Calculations on a substrate-free Hf<sub>0.5</sub>Zr<sub>0.5</sub>O<sub>2</sub> film with a thickness of 6 cation layers, cut parallel to the (010) plane of the polar Pca21 crystal (polar axis c, Hf and Zr in alternate planes, 2×1 cell, bare, doped with 1 La for Hf and 1 interstitial H per 53 Å² cell, dopants in the second cation layer) with LDA on r²SCAN+rVV10 geometries (remark: not checked against measurements) yield a solution energy (taking up hexagonal La2O3 and H2O and giving off monoclinic HfO2) of -1.286 eV per La and a change on doping in the vacuum-level step (face near the dopants minus far face) of -0.03 eV.